According to harmonic transition-state theory on rev-vdW-DF2, the reaction cyclo[C(CCH)CHCHCHCH]* → cyclo[C(C)CHCHCHCH]* + CH* on Mo(110) (remark: this method missed its lab check on barriers) has a log10 k_fwd (s⁻¹) at 200 °C of 2.1, a log10 k_fwd (s⁻¹) at 300 °C of 4.1, a log10 k_fwd (s⁻¹) at 400 °C of 5.5 and a lg(k_rev/s⁻¹) at 300 °C, site-normalised, unit coverages of 2.7.
At the harmonic transition-state theory on r2SCAN+rVV10//rev-vdW-DF2 level, the surface reaction CH3O_ads → CH3_ads + O_ads on single-crystal Ru(10-11) (remark: the same calculation in rev-vdW-DF2 missed its lab check on barriers) shows a log10 k_fwd (s⁻¹) at 200 °C of -0.8, a log10 k_fwd (s⁻¹) at 300 °C of 1.6, a log10 k_fwd (s⁻¹) at 400 °C of 3.4 and a lg(k_rev/s⁻¹) at 300 °C, site-normalised, unit coverages of -8.8.